amorphous InGaZnO4 (cooled at 270 K/ps), O atom (neighbours In at 2.07 Å (which has 6 O), In at 2.07 Å (4 O), In at 2.17 Å (6 O); 3.09 Å from the defect) at an O vacancy (charge +1; the missing O was bonded to 1 In, 1 Ga and 2 Zn; nearest metals Ga at 1.9 Å, In at 2.2 Å, Zn at 2.4 Å, Zn at 2.6 Å and Ga at 3.4 Å) | LAK on r2SCAN geometries (remark: not checked against measurements; a learned potential made the glass; this form is never the stable one in HSE06) | isotropic ¹⁷O hyperfine coupling -38.3 MHz | principal ¹⁷O hyperfine value (smallest in size) -29.1 MHz | principal ¹⁷O hyperfine value (middle in size) -29.7 MHz | principal ¹⁷O hyperfine value (largest in size) -55.9 MHz